Calculated properties

orthorhombic TlI₃ (001) in Pnma, 19.1 Å slab | WC (remark: doubtful: it includes the strain energy of another functional's geometry) | surface energy γ 0.10 J/m2
Zn2InSb2 in P-3m1, (11-20) surface, 6.5 Å film | PBEsol | surface energy γ 0.51 J/m2
tetragonal RhPdZnGa (110) in P4mm, 6.4 Å slab | HSE06 (remark: doubtful: it includes the strain energy of another functional's geometry) | surface energy γ 1.39 J/m2
orthorhombic UTcC₂ (001) in Pnma, 11.0 Å slab | r2SCAN | surface energy γ 2.71 J/m2
Mg6Ga5Al in Immm, (001) surface, 19.2 Å film | PBEsol | surface energy γ 0.76 J/m2
SnAs in P63/mmc, (10-10) surface, 13.7 Å film | r2SCAN+D3(BJ) | surface energy γ 0.70 J/m2
orthorhombic Hf₆Fe₅Ni (001) in Immm, 19.8 Å slab | SevenNet-0 (machine-learned potential) | surface energy γ 2.13 J/m2
cubic RhCoAl₂ (110) in Fm3̄m, 12.3 Å slab | WC (remark: doubtful: it includes the strain energy of another functional's geometry) | surface energy γ 2.13 J/m2